First-principles data

Crystal & Case & Theory & Remark & Result \\
\hline
amorphous phase of Al₃O₃N & reaction Al-N + NH3 → Al-NH2 + H-N of one molecule with one Al-N bond, at one 1.88 Å bond picked for a low transition state and for a low product, with the attacked Al bonded to 4 O and 1 N, and the leaving N to 4 Al at angles of 89°, 109° and 110° to the bond & rev-vdW-DF2 on r2SCAN+rVV10 geometries & not checked against measurements; a learned potential made the glass; other bonds change too; the search is unsure in glasses with a metal & E(pre-reaction complex) − E(empty glass) − E(free molecule) 0.68 eV \\
a-GaZnO (Ga:Zn = 1:2) & O atom (bonded to 2 Ga and 1 Zn; 1.85 Å from the defect) at interstitial H (charge +1; as a hydroxyl; nearest metals Zn at 2.4 Å, Zn at 2.5 Å, Ga at 2.6 Å, Zn at 2.7 Å and Ga at 3.4 Å) & HSE06 on r2SCAN geometries & such values missed their lab check; a learned potential made the glass; includes a lasting rearrangement of the glass & ¹⁷O quadrupole coupling constant (C_Q) 5.19 MHz \\